titanium vanadium carbide (TiV2C) (Cmcm, #63), (010) surface, 13.0 Å thick film | r2SCAN meta-GGA | density of states within about 0.2 eV of the Fermi level: 0.738 states/eV per atom
Ta-Au compound Ta8Au (I4/mmm, #139) | mTASK | density of states within about 0.2 eV of the Fermi level: 0.645 states/eV per atom
calcium palladium zinc germanide (CaPdZn2Ge) (Imm2, #44) | TASK | density of states within about 0.2 eV of the Fermi level: 0.417 states/eV per atom
cobalt silicide (Co5Si) (P4/mmm, #123), (110) surface, 3.6 Å thick film | HISS (remark: doubtful: the cells may be in different spin or electronic states, so their differences needn't come from the stated change) | density of states within about 0.2 eV of the Fermi level: 0.159 states/eV per atom | spin polarisation near the Fermi level: 44.20 % | largest spin moment on one atom: 2.240 μB
yttrium rhodium gallium silicide (YRh2GaSi) (P4/nmm, #129), (100) surface, 8.1 Å thick film | HISS (remark: doubtful) | density of states within about 0.2 eV of the Fermi level: 0.364 states/eV per atom
Zr-Ni-In-Ga compound Zr2Ni4InGa (P-3m1, #164), (10-10) surface, 10.8 Å thick film | HSE06 hybrid DFT | density of states within about 0.2 eV of the Fermi level: 0.406 states/eV per atom
Ti2Co2In (P4/mbm), (101) surface, 10.7 Å film | r2SCAN meta-GGA | density of states within about 0.2 eV of the Fermi level: 0.789 states/eV per atom
SnV4C2Se (P-6m2, #187), (11-20) surface, 4.6 Å thick film | DFT (PBEsol) | density of states within about 0.2 eV of the Fermi level: 0.795 states/eV per atom
mercury thallium fluoride (HgTlF6) (P-1, #2), sheet, 1L | SOGGA (remark: doubtful: the average over energy may be far from the value at the Fermi level itself, and can even change the other way) | density of states within about 0.2 eV of the Fermi level: 0.560 states/eV per atom
barium nickel antimonide (BaNiSb) (P2_13, #198), (001) surface, 3.4 Å thick film | DFT (PBEsol) (remark: doubtful) | density of states within about 0.2 eV of the Fermi level: 0.962 states/eV per atom
Ti-Pt-Zn compound TiPt2Zn2 (C2/m, #12) | BEEF-vdW | density of states within about 0.2 eV of the Fermi level: 0.591 states/eV per atom
CuBi (Pmma), sheet, 1 layer | HSE06+D3(BJ) | density of states within about 0.2 eV of the Fermi level: 0.233 states/eV per atom
Y2OBr2 (C2/m), sheet, 1 layer | rVV10 | density of states within about 0.2 eV of the Fermi level: 0.603 states/eV per atom
YAuCuSi2, (100) film, about 10 Å thick, with Ag for the outermost Au | HSE06 hybrid DFT | density of states within about 0.2 eV of the Fermi level: 0.257 states/eV per atom
Co-Cu-Sn-Bi compound CoCuSnBi (P3m1, #156), (11-20) surface, 4.1 Å thick film | HSE06 hybrid DFT (remark: doubtful) | density of states within about 0.2 eV of the Fermi level: 0.357 states/eV per atom
Ba-Mg-Sc-Bi compound Ba2Mg2ScBi4 (C2/m, #12), (001) surface, 21.6 Å thick film | DFT-LDA | density of states within about 0.2 eV of the Fermi level: 0.271 states/eV per atom